| Crystal | Case | Method | Remark | Assigned motion's contribution to the vibrational band [%] |
|---|---|---|---|---|
| SiO₂(101) (α-cristobalite, 4.9 single silanols/nm²) | band of the rock of CH3 bonded to Si (mixed with the antisymmetric Si-C stretch of CH3 bonded to Si; motion of the slab's own bonds; the 3rd highest in wavenumber of 3 such; 2 modes per cell) at the reacting site before the step O-SiMe3* + ZrCp(NMe2)3 → O-Zr(C5H5)(NMe2)2* + SiMe3(NMe2) (earlier: SiMe3(NMe2) binds at O-H and loses NMe2 as HNMe2), 1.6 nm² cell | r²SCAN+rVV10 | less sure, as it couples to atoms that were held | 51 |